HSE06 predicts that the (241) surface plane of Mg3ZnO4 (Cmmm) (top layer Mg3ZnO4, then Mg3ZnO4, from the bulk band edges) has a conduction band minimum below the vacuum level of 1.05 eV. r2SCAN+rVV10 predicts that the (011) surface of K2PtTe2 (Immm) (ending in K over Te, from the bulk band edges) has a conduction band minimum below the vacuum level of 2.57 eV. r2SCAN predicts that the (10-11) surface of GdScO3 (P63/mmc) (ending in half a plane of Gd over 2 O, from the bulk band edges) has a conduction band minimum below the vacuum level of 1.22 eV. r2SCAN gives the (10-2) surface plane of HfZr3O8 (P-1) (top layer 4 O, then 2 O, from the bulk band edges) a conduction band minimum below the vacuum level of 2.00 eV.